Computed values

* tetragonal CuAgBa2S2F2 [P-4m2, No. 115]: r²SCAN mean Ag Bader volume 18.3 Å3, mean Ba Bader volume 23.9 Å3, mean Cu Bader volume 14.2 Å3, mean S Bader volume 25.8 Å3, mean F Bader volume 14.6 Å3
* orthorhombic PtCo2CaSi2 [Imma, No. 74]: r²SCAN Bader partial charge averaged over Ca sites 1.40 e, Bader partial charge averaged over Co sites -0.46 e, Bader partial charge averaged over Pt sites -1.33 e, Bader partial charge averaged over Si sites 0.43 e